DFT results

At the r²SCAN+rVV10 level, Zn3Bi in P-3 shows a density of 8.05 g/cm³, an energy above competing phases of 80 meV/atom, a cohesive energy of 1.82 eV/atom and a states at Fermi level of 0.26 per eV per atom.
According to HSE06, Na2Ba3Pd4O8 in Pm has a calculated least direct gap of 3.29 eV.
At the r2SCAN level, Lu2Fe3CoSi4 in P4/nmm shows a largest atomic moment of 2.55 μB, a magnetisation of 0.58 T, a size of the spin polarisation at Fermi level of 20 % and a lead of parallel spins over the best other order of 6 meV per magnetic atom.
According to r2SCAN, SrCa4Si2 in Pnma has a volume of 31.4 Å³ per atom.
At the HSE06 level, Ra2ThMoO6 in Fm-3m shows a calculated least direct gap of 1.20 eV, a density of 8.95 g/cm³ and an energy above competing phases of 30 meV/atom.
At the r²SCAN+U level, SrMnSiO5 in Cmce shows a density of 4.74 g/cm³.
According to r2SCAN, Pd7RhSe4S4 in P-4 has a net moment of 0.00 μB per atom.
At the r2SCAN level, W2FeSn in P-4m2 shows a volume of 18.0 Å³ per atom.
According to r2SCAN, Cr3PoTe3 in Cm has an energy of formation of -0.40 eV per atom.
At the r2SCAN level, Re3Fe4Pd in P-6m2 shows a largest atomic moment of 2.76 μB, a magnetisation of 0.00 T, a size of the spin polarisation at Fermi level of 0.00 % and a lead of parallel spins over the best other order of -198 meV per magnetic atom.
According to r2SCAN, GaHfN2 in Pm has an energy of formation of -1.26 eV per atom.
According to r2SCAN, Na2MgMoO4 in Pmn2_1 has an energy of formation of -2.10 eV per atom.